DFT results

compound & case & method & remark & TS energy relative to separated reactants [eV] & activation barrier relative to the adsorbed state [eV] & change in transition-state energy on inhibition, inhibited minus uninhibited, most favourable site on each surface [eV] \\
\hline
amorphous HfO2 with 6.7 OH per nm² & reaction O-H* + HfCpCl3 → O-HfCl3* + CpH (HfCpCl3 = trichloro(cyclopentadienyl)hafnium) at a full inhibitor layer of bis(dimethylamino)dimethylsilane (bound by SiMe2(NMe2)2 + H* → SiC4H12N* + C2H7N; 1.7 per nm²), less one molecule per cell,, 1.19 nm² cell & rev-vdW-DF2//r2SCAN+rVV10 & not checked against measurements; a higher saddle may lie on the way; an unconfirmed saddle; one patch of a glass that a learned potential made; other bonds change too & -0.56 & 0.42 & 0.35 \\